Task: estimate the PBE0-D3(BJ)//ωB97X-D3(BJ) result for the gas-phase ion-pair formation e⁻ + InMe2Cl → InMe2⁺ + Cl⁻ + e⁻ (remark: not checked against measurements).
Answer: thermochemical threshold at 0 K 6.57 eV

Q: What does ωB97M-V//ωB97X-D3(BJ) give for gaseous BH2(NEt2) (name: (diethylamino)borane)?
A: The vertical ionization potential is 9.34 eV.

Q: What does rev-vdW-DF2 give for atomic oxygen adsorbed as a layer on Hf/N-terminated HfN(100) (lateral cell area: 1.03 nm²) (remark: not checked against measurements; the surface itself rearranges; at best metastable in rev-vdW-DF2; the program warned about an electronic state; may be far too high, as forms that rebuild the surface were set aside)?
A: The adsorbate formation energy averaged over the layer, 5.8 nm⁻², with the chemical potential set by O2(g) is -3.73 eV and the adsorbate formation energy averaged over the layer, 6.8 nm⁻², with the chemical potential set by O2(g) is -3.57 eV.

Q: What does transition-state theory on HSE06-D3(BJ)//r2SCAN+rVV10 give for tetrakis(dimethylamido)hafnium adsorbed on a full inhibitor layer of butylphosphonic acid (bound by BuPO3H2 + OH* → PC4H10O3* + H2O; 3.3 per nm²), less one molecule per cell, on a-HfO2 slab with 6.7 surface OH per nm² (at a gas pressure of 10 Pa, in a 1.19 nm² simulation cell) (remark: not checked against measurements; one patch of a glass that a learned potential made; with estimated vibrations)?
A: The common logarithm of the fraction of sites occupied by the intact molecule at equilibrium at 250 °C, disregarding reactions is -4.5.

Task: estimate the DFT (r2SCAN) result for a B dopant on a Si site in alpha-quartz SiO2 (space group #154) (charge -1, C2 symmetry, local vibrational mode: the highest of 2, in a phonon gap) (remark: may lie within the host's longitudinal optical band).
Answer: kinetic energy distribution (KED) fraction for the B atom in the defect 0.66, normalised kinetic energy distribution (KED) weight of the Si atom contributing more to the mode out of 2 nearby 0.08, normalised kinetic energy distribution (KED) weight of the Si atom contributing less to the mode out of 2 nearby 0.07 and angle between the c axis and the displacement of the defect B atom 57 deg

Task: estimate the ωB97M-V//ωB97X-D3(BJ) result for WO2Cl⁻ formation by gas-phase elimination of atomic Cl from WO2Cl2⁻ (remark: not checked against measurements).
Answer: dissociation energy (T = 0 K) 4.23 eV

Task: estimate the DFT (r2SCAN) result for antisite O on the N sublattice adjacent to antisite O on the N sublattice in sinoite (Si2N2O) (q = -2) (remark: such values missed their lab check).
Answer: initial-state ΔBE(N 1s) vs. defect-free crystal (single atom at r = 3.4 Å from defect center) -1.78 eV, initial-state ΔBE(O 1s) vs. defect-free crystal (single atom at r = 3.8 Å from defect center) -1.41 eV, initial-state ΔBE(O 1s) vs. defect-free crystal (single atom at r = 3.9 Å from defect center) -0.97 eV, initial-state ΔBE(N 1s) vs. defect-free crystal (single atom at r = 4.0 Å from defect center) -2.01 eV and initial-state ΔBE(N 1s) vs. defect-free crystal (single atom at r = 4.1 Å from defect center) -1.35 eV

Q: What does PBE0-D3(BJ) give for the gas-phase reaction SnH3Ph → SnH3 + Ph?
A: The Sn-C bond distance to the departing ligand in the reactant complex is 2.133 Å, the Wiberg-Mayer bond order to the leaving group (total) is 0.89, the reciprocal of the compliance constant of the bond that breaks is 228 N/m, the net Bader charge on the leaving group in the reactant is -0.39 e and the electronic bond dissociation energy without fragment relaxation is 335 kJ mol⁻¹.